cubic Y-Ru-Zn compound Y4RuZn (F-43m)
functional: r²SCAN
Y–Ru nearest-neighbor distance: 2.74 Å
shortest Zn–Zn bond length: 2.84 Å
Y–Zn nearest-neighbor distance: 3.33 Å

tetragonal Pb2CuO2Cl2 (I4/mmm)
functional: r²SCAN+rVV10
Cu–O nearest-neighbor distance: 1.98 Å
Pb–O nearest-neighbor distance: 2.62 Å
Cu–Cl nearest-neighbor distance: 2.87 Å

Ba4AlGe3 (Pmm2)
functional: r²SCAN
Al–Ge nearest-neighbor distance: 2.63 Å
shortest Ge–Ge bond length: 2.66 Å
Ba–Ge nearest-neighbor distance: 3.46 Å
Ba–Al nearest-neighbor distance: 3.52 Å

C-type Pm2O3
functional: r²SCAN
Pm–O nearest-neighbor distance: 2.34 Å